DFT (PBEsol) gives HgCu2BrCl2I (space group P1) (+1.6% biaxial strain in the (001) plane) a mean atomic volume of 26.7 Å^3/atom. HISS gives SnInCu2Au2 (space group I4mm) (remark: without LO-TO splitting) a highest optical phonon frequency at Γ of 175 1/cm. r2SCAN meta-GGA predicts that PdPtHf4 (space group P4/mmm) (+1.2% uniaxial strain along [001]) (remark: without LO-TO splitting) has a highest optical phonon frequency at Γ of 175 1/cm. HISS predicts that VPd2Pt (space group P4/mmm) (-0.8% biaxial strain in the (100) plane) has a mean density of states in a window of roughly ±0.2 eV centred on E_F of 0.387 states/eV per atom, a spin polarisation of the electronic states near the Fermi level of 11.70 %, a largest local magnetic moment (spin contribution) of 1.911 μ_B, an E(ε) − E(0) of 1.545 meV per atom and an average in-plane normal stress (+ tensile, − compressive) of -2.104 GPa.